Computed values

Task: estimate the PBEsol result for a (110) slab of tetragonal Ba4CaZn in P4/mmm, No. 123 (8.7 Å thick layer).
Answer: density of states within about 0.2 eV of the Fermi level 1.502 states/eV per atom

Task: estimate the r2SCAN result for a film, in (10-10) orientation, of MoPd5 (~8 Å thick ({11-20} of the parent hexagonal lattice)).
Answer: density of states within about 0.2 eV of the Fermi level 0.960 states/eV per atom

Q: What does LDA give for a (001) slab of tetragonal CaMg4Ag2 in P42/mnm, No. 136 (4.5 Å thick layer) (remark: doubtful)?
A: The density of states within about 0.2 eV of the Fermi level is 0.423 states/eV per atom.

Q: What does HISS give for a (100) slab of tetragonal Sc4FeCo3 in I4/mmm, No. 139 (10.8 Å thick layer)?
A: The density of states within about 0.2 eV of the Fermi level is 0.313 states/eV per atom, the spin polarisation near the Fermi level is -2.83 % and the largest spin moment on one atom is 2.933 μB.

Task: estimate the HSE06 result for a (100) slab of tetragonal BaNbRhAs2 in I-4m2, No. 119 (6.1 Å thick layer).
Answer: density of states within about 0.2 eV of the Fermi level 0.445 states/eV per atom

Task: estimate the r2SCAN result for a film, in (10-10) orientation, of Ti3Pd3Ge2Si (slab thickness of about 11 Å, indexed in the ordered cell, Ge atoms nearest the surface replaced with Ta).
Answer: density of states within about 0.2 eV of the Fermi level 0.961 states/eV per atom

Task: estimate the HSE06 result for the (100) surface of BaPtZn3 in I4mm (4.4 Å film) (remark: doubtful: the cells may differ in a second way, such as a distortion that only some of them made, so their differences needn't come from the stated change).
Answer: density of states within about 0.2 eV of the Fermi level 0.451 states/eV per atom

Task: estimate the HSE12 result for a (110) slab of monoclinic Sc8AgGa2 in C2/m, No. 12 (4.4 Å thick layer).
Answer: density of states within about 0.2 eV of the Fermi level 0.585 states/eV per atom

Task: estimate the r2SCAN result for a (110) slab of tetragonal Pt5Pd3 in P4/mmm, No. 123 (3.9 Å thick layer) (remark: doubtful).
Answer: density of states within about 0.2 eV of the Fermi level 1.717 states/eV per atom

Task: estimate the HSE06 result for a (100) slab of orthorhombic WMoIrAg in Pmma, No. 51 (8.9 Å thick layer).
Answer: density of states within about 0.2 eV of the Fermi level 0.610 states/eV per atom

Task: estimate the PBEsol result for a film, in (111) orientation, of Hf3Si (thickness ≈ 7 Å).
Answer: density of states within about 0.2 eV of the Fermi level 1.212 states/eV per atom

Q: What does LDA give for a (010) slab of monoclinic Zr2PtGe in P21/m, No. 11 (3.9 Å thick layer)?
A: The density of states within about 0.2 eV of the Fermi level is 1.129 states/eV per atom.

Task: estimate the LDA result for a (0001) slab of heazlewoodite-type trinickel diselenide (9.5 Å thick layer).
Answer: density of states within about 0.2 eV of the Fermi level 0.937 states/eV per atom

Task: estimate the HSE06 result for a (010) slab of orthorhombic HfAu5 in Cmmm, No. 65 (18.1 Å thick layer).
Answer: density of states within about 0.2 eV of the Fermi level 0.365 states/eV per atom

Task: estimate the HSE06 result for a (010) slab of orthorhombic Ti3MoCo2Si3 in Amm2, No. 38 (10.7 Å thick layer).
Answer: density of states within about 0.2 eV of the Fermi level 0.452 states/eV per atom

Task: estimate the AM05 result for a (100) slab of tetragonal PtPb2 in I4/mcm, No. 140 (13.9 Å thick layer).
Answer: density of states within about 0.2 eV of the Fermi level 0.553 states/eV per atom

Task: estimate the TM result for a 2D slab of orthorhombic ZrSnSe4 in Pmn21, No. 31 (2-layer slab).
Answer: density of states within about 0.2 eV of the Fermi level 0.224 states/eV per atom

Q: What does PBEsol give for rhombohedral Ti2NbMoC4 in R-3m, No. 166?
A: The density of states within about 0.2 eV of the Fermi level is 0.378 states/eV per atom, the shear modulus (Hill average) is 204.9 GPa, the Young's modulus (Hill average) is 502.0 GPa, the elastic constant C11 is 574.2 GPa, the elastic constant C12 is 151.6 GPa and the elastic constant C13 is 189.2 GPa.

Task: estimate the AM05 result for a (110) slab of tetragonal Ag4Zn5Al in P4/mmm, No. 123 (7.9 Å thick layer).
Answer: density of states within about 0.2 eV of the Fermi level 0.317 states/eV per atom

Task: estimate the HSE06 result for tetragonal RuZn4 in I4/m, No. 87.
Answer: density of states within about 0.2 eV of the Fermi level 0.225 states/eV per atom

Task: estimate the PBEsol result for the (100) surface of Mg4PtCu in I422 (12.8 Å film) (remark: doubtful).
Answer: density of states within about 0.2 eV of the Fermi level 0.349 states/eV per atom

Task: estimate the PBEsol result for tetragonal ScZrTi2P2 in I4mm, No. 107.
Answer: density of states within about 0.2 eV of the Fermi level 0.715 states/eV per atom, shear modulus (Hill average) 86.59 GPa, Young's modulus (Hill average) 216.1 GPa, elastic constant C11 216.4 GPa, elastic constant C12 125.3 GPa and elastic constant C13 76.21 GPa

Q: What does r2SCAN give for the (100) surface of Sc2Pt2Ga in Immm (8.5 Å film)?
A: The density of states within about 0.2 eV of the Fermi level is 0.688 states/eV per atom.

Task: estimate the PBEsol result for the (11-20) surface of ScPtNiGa in P-6m2 (8.3 Å film).
Answer: density of states within about 0.2 eV of the Fermi level 0.632 states/eV per atom